According to r2SCAN+rVV10, the reaction P-O + CH3OH → P-OCH3 + H-O of one molecule with one P-O bond in phosphosilicate glass with one P to eight Si (modelled as Si32P4O74) (at one 1.56 Å bond picked as typical, with the attacked P bonded to 4 O, and the leaving O to 1 P and 1 Si at an angle of 124° to the bond, with the molecule beside it, before it reacts) (remark: the glass is a bond-switching model) has a q_Bader(attacked P) of 3.78 e, a partial charge (Bader) on the leaving O of -1.59 e, a q_Bader(O of the molecule) of -1.18 e and a net atomic charge of the transferred H from Bader analysis of 0.63 e.
According to r2SCAN+rVV10, the reaction P=O + HCl → P(Cl)-OH of one molecule with one P=O bond in Si28B6P4O75 glass (a borophosphosilicate with Si, B and P in the atomic proportions 14:3:2) (at one 1.45 Å bond picked for a low transition state and for a low product, with the attacked P bonded to 4 O, and the double bond's O to 1 P, in the product) (remark: the glass is a bond-switching model) has a q_Bader(attacked P) of 3.60 e, a Bader net atomic charge q(O) of the double-bond oxygen of -1.36 e, a q_Bader(Cl of the molecule) of -0.59 e and a net atomic charge of the transferred H from Bader analysis of 0.64 e.